DFT results

Task: estimate the DFT-r2SCAN result for dihafnium nitride in Pnnm, #58.
Answer: bulk modulus 199 GPa

Task: estimate the DFT-r2SCAN result for BaO4Sr in C2/m, #12.
Answer: bulk modulus 56 GPa

Task: estimate the r2SCAN+rVV10 result for Hf3LiSe6 in P-31m, #162.
Answer: bulk modulus 41 GPa

Task: estimate the DFT-r2SCAN result for PbDy2Te4 in P2/m.
Answer: bulk modulus 36 GPa

Q: What does DFT-r2SCAN give for AsPd4 in P-42_1c, #114?
A: The bulk modulus is 163 GPa.

Q: What does DFT-r2SCAN give for Co4Ge6Y in I-42m, #121?
A: The bulk modulus is 144 GPa.

Task: estimate the DFT-r2SCAN result for Cu2SnTe3 in Imm2.
Answer: bulk modulus 51 GPa

Q: What does r2SCAN+rVV10 give for HfTa2Te6 in C2/m?
A: The bulk modulus is 33 GPa.

Q: What does DFT-r2SCAN give for HgTh2N2 in I4/mmm?
A: The bulk modulus is 79 GPa.

Task: estimate the r2SCAN+U result for mikasaite (iron(III) sulfate).
Answer: bulk modulus 52 GPa

Task: estimate the DFT-PBEsol result for AgCaSn in P-6m2, #187.
Answer: bulk modulus 56 GPa

Q: What does DFT-r2SCAN give for B5Ir11Zn6 in Pmm2, #25?
A: The bulk modulus is 253 GPa.

Q: What does DFT-r2SCAN give for B5O12Tm3 in Pmna, #53?
A: The bulk modulus is 213 GPa.

Q: What does r2SCAN+rVV10 give for As2Rb2Sn in Ibam, #72?
A: The bulk modulus is 21 GPa.

Task: estimate the r2SCAN+rVV10 result for cobalt(II) telluride in P6_3/mmc, #194.
Answer: bulk modulus 86 GPa

Task: estimate the DFT-r2SCAN result for MnSb3 in Im-3, #204.
Answer: bulk modulus 41 GPa

Q: What does DFT-r2SCAN give for C15 Al2Sc in Fd-3m, #227?
A: The bulk modulus is 95 GPa.

Q: What does DFT-r2SCAN give for As2O6Sr in P-31m, #162?
A: The bulk modulus is 126 GPa.

Task: estimate the r2SCAN+rVV10 result for Cs5AgTi6Se27 in P31c.
Answer: bulk modulus 21 GPa

Task: estimate the DFT-PBEsol result for CaLa2C in P-3m1.
Answer: bulk modulus 32 GPa

Q: What does r2SCAN+U give for RbTlTe in Pnma?
A: The bulk modulus is 15 GPa.

Task: estimate the r2SCAN+rVV10 result for Se4SiZn2 in I-4, #82.
Answer: bulk modulus 50 GPa

Q: What does r2SCAN+rVV10 give for Hg3In4S in Cmmm, #65?
A: The bulk modulus is 41 GPa.

Q: What does r2SCAN+rVV10 give for zinc orthoarsenate in P2_1/c, #14?
A: The bulk modulus is 105 GPa.